[r²SCAN] KNbO6U [Pnma, no. 62]: mean K Bader volume = 19.0 Å³, mean U Bader volume = 14.3 Å³, mean Nb Bader volume = 9.0 Å³, mean O Bader volume = 14.8 Å³
[r²SCAN] CoPdY3 [P2_1/m, no. 11]: mean Y Bader volume = 19.6 Å³, mean Co Bader volume = 24.2 Å³, mean Pd Bader volume = 37.2 Å³
[r²SCAN] O4SiZn2 [R-3, no. 148]: mean Zn Bader volume = 10.6 Å³, mean Si Bader volume = 2.8 Å³, mean O Bader volume = 15.2 Å³
[r²SCAN] K3NpS6Zr2 [C2/m, no. 12]: mean K Bader volume = 20.3 Å³, mean Np Bader volume = 20.7 Å³, mean Zr Bader volume = 14.1 Å³, mean S Bader volume = 29.8 Å³